DFT (r2SCAN) run on ordered Cd0.8Zn0.2S [R3m] (remark: no self-trapped carrier was found) finished: hole self-trapping energy = 0.00 eV
r²SCAN+rVV10 run on BiGeTe3 [R-3] finished: bulk modulus = 24 GPa
hybrid DFT (HSE06) run on GeNb2Te4 [P21/c] finished: calculated band gap = 0.19 eV
DFT (r2SCAN) run on (0001)-oriented CaPb3Ru4O14 surface [R-3m] finished: surface energy = 1.06 J/m²
r²SCAN+rVV10 run on In3Al2F9 [P63/m] finished: volume = 19.8 Å³ per atom
r²SCAN+rVV10 run on Na3VSe4 [Pna21] finished: volume = 24.5 Å³ per atom
DFT (PBEsol) run on KBaScWO6 [F-43m] finished: bulk modulus = 159 GPa
DFT (r2SCAN) run on (0001)-oriented Ti2NbAu2B4 surface [P-3] finished: adsorption energy of whole H2O in r2SCAN = -0.27 eV
DFT (r2SCAN) run on NiSc3O6 [P-1] finished: energy of formation = -3.13 eV per atom
BEEF-vdW, on RPBE's structures run on (011)-oriented PdSbO4 surface [P21212] finished: adsorption energy of OH by BEEF-vdW = -0.11 eV, adsorption energy of OOH by BEEF-vdW = 3.27 eV, adsorption energy of OH less that of OOH by BEEF-vdW = -3.38 eV
RPBE run on (001)-oriented Mn2Cu2Sn3 surface [Pnma], slab: large finished: adsorption energy of H by RPBE = -0.11 eV, adsorption energy of S by RPBE = -0.90 eV, adsorption energy of H less that of S by RPBE = 0.80 eV
DFT (r2SCAN) run on C49 titanium disilicide finished: net moment = 0.00 μB per atom
DFT (r2SCAN) run on (111)-oriented CrB-type nickel monoboride surface finished: adsorption energy of whole NH3 in r2SCAN = -0.89 eV
DFT (r2SCAN) run on Ba3ZnOs2O9 [P-3m1] finished: volume = 13.2 Å³ per atom
DFT (r2SCAN) run on Nb2Mo2O11 [Pmn21] finished: shear modulus = 55 GPa, Young's modulus = 145 GPa
r²SCAN+rVV10 run on CaCu2SiS4 [I-42m] finished: calculated band gap = 2.01 eV
DFT (r2SCAN) run on YNiZn11 [C2/m], (11-1) surface, no spin finished: surface energy = 1.21 J/m²
DFT (r2SCAN) run on Ca8Ti7TcO24 [P-1] finished: largest atomic moment = 1.59 μB, magnetisation = 0.00 T, lead of parallel spins over the best other order = -14 meV per magnetic atom
hybrid DFT (HSE06) run on gallium nitride [P42/mnm] finished: net moment = 0.00 μB per atom
DFT (r2SCAN) run on Ag3(SO4)4 [P-1] finished: shear modulus = 11 GPa, Young's modulus = 28 GPa
DFT (r2SCAN) run on Mn2AlC [P63/mmc] finished: bulk modulus = 166 GPa
DFT (r2SCAN) run on YRh2 [P63/mmc], (10-10) surface finished: surface energy = 1.83 J/m²
DFT (r2SCAN) run on Sr2NiO4 [Pbam] finished: shear modulus = 57 GPa, Young's modulus = 144 GPa
DFT (r2SCAN) run on La3Nd4Al8ThO24 [R32] finished: density = 7.06 g/cm³, states at Fermi level = 0.096 per eV per atom